{"compound": "BeCd₆Se₇", "space_group": "R3", "method": "HSE06", "calculated energy band gap [eV]": 1.80}
{"compound": "SnAu2SbBi2", "space_group": "Cm", "system": "at 3 GPa", "method": "HISS+SOC", "calculated energy band gap [eV]": 0.00}
{"compound": "WTiSe₄", "space_group": "Cmmm", "method": "OFR2", "calculated energy band gap [eV]": 0.00}
{"compound": "Mg₃RuPd₂Sn₃", "space_group": "P-62m", "method": "HSE06", "calculated energy band gap [eV]": 0.00}
{"compound": "K₂Sc₂Bi₂S", "space_group": "I4/mmm", "method": "r2SCAN+rVV10", "calculated energy band gap [eV]": 0.00}
{"compound": "Sc5HfN6", "space_group": "C2/m", "method": "SCAN", "calculated energy band gap [eV]": 0.00}
{"compound": "Co₈Ag", "space_group": "I4/mmm", "system": "using the Ir₈Ag cell parameters", "method": "r2SCAN", "calculated energy band gap [eV]": 0.00}
{"compound": "BaBiF6", "space_group": "R-3m", "system": "at 2 GPa", "method": "PBEsol+D3", "calculated energy band gap [eV]": 0.00}
{"compound": "HfZrMo4O16", "space_group": "C2", "method": "WC", "calculated energy band gap [eV]": 2.87}
{"compound": "Ag2CdZn3Ga2S8", "space_group": "P1", "system": "-1.5% uniaxial strain along [010]", "method": "HSE06", "calculated energy band gap [eV]": 2.68}
{"compound": "C₁₀H₁₁NTe", "space_group": "P-1", "system": "at 4 gigapascals", "method": "DD-RSH-CAM", "calculated energy band gap [eV]": 4.27}
{"compound": "HfZrTiVS₈", "space_group": "P2/m", "method": "PBEsol+DMFT", "calculated energy band gap [eV]": 0.00}